quartz (SiO2) (P3_221), C–Cu complex (C_Si–Cu_i), charge 0, C1 symmetry, local vibrational mode: the 2nd highest of 3, mainly a stretch of O-C by RPBE at r2SCAN's lattice (remark: its lab check passed, but had no case like this) => harmonic wavenumber 1358 cm-1